Calculated properties

MgZnSc4O8 (F-43m, #216), cell parameters taken from MgZnGa4O8 by GGA-PBE → hole conductivity effective mass (directional harmonic mean) 1.112 m_0
SrCaTi2O6 (I-42m, #121) by r²SCAN (remark: doubtful) → hole conductivity effective mass (directional harmonic mean) 1.794 m_0
SnSi5C6 (C2, #5) by GFN1-xTB (tight binding) → hole conductivity effective mass (directional harmonic mean) 0.793 m_0
MgCdCu4Si2Se8 (Pm, #6), -1% isotropic strain within the (001) plane by GGA-PBEsol → hole conductivity effective mass (directional harmonic mean) 0.298 m_0, energy relative to the unstrained structure 1.541 meV per atom, mean in-plane stress σ_∥ (positive = tensile) -1.088 GPa
Sn2SSe (Pmn21), +1% uniaxial strain along [001], other dimensions held by vdW-DF-C09 → hole conductivity effective mass (directional harmonic mean) 0.268 m_0
Ga3AlO6 (Cm), +2% uniaxial strain along [010], other dimensions held by GGA-PBEsol (remark: doubtful) → hole conductivity effective mass (directional harmonic mean) 4.956 m_0
CuScW2O8 (P2) by DFT-LDA (remark: doubtful) → hole conductivity effective mass (directional harmonic mean) 1.890 m_0
Mg3ZnGe2O8 (R-3m) by GGA-PBEsol (remark: doubtful) → hole conductivity effective mass (directional harmonic mean) 1.375 m_0